DFT results

Formula; Symmetry; System; Method; Remark; Ionization potential [eV]
Ti2N2ClBr; Pmm2; sheet, 2 layers; DFT (LDA); doubtful; 5.79
MoSSe; P3̄m1, trigonal; 2D form, 3-layer-thick film; DFT-PBEsol; doubtful; 5.35
GaAl₂As₃ (gallium aluminum arsenide); I4̄m2, tetragonal; (100) surface, d_slab = 6.0 Å; HSE06@PBE; -; 5.63
YbH2; Pnma; (110) surface, 7.4 Å film; DFT-HSE06; 4f levels left out; 5.23